1. GaAs(100)-(2×2), ending in As dimers with one H each, surface Ga atom (bonded to 4 As; 1.6 Å below the surface's top heavy atom; one of 8 alike): PBEsol ΔSCF on r2SCAN+rVV10 geometries (remark: its lab check passed, but had no case like this) ΔBE(Ga 2p3/2) vs. the substrate peak 0.06 eV